Crystal & Case & Functional & Maximum displacement of the host atoms [Å] & Deformation energy E_def of the host lattice [eV] \\
\hline
atomic oxygen adsorbed on the Al–Sc-terminated (111) surface of Al3Sc & oxygen coverage of 1.1 nm⁻², most stable position & rev-vdW-DF2 & 0.12 & 0.13 \\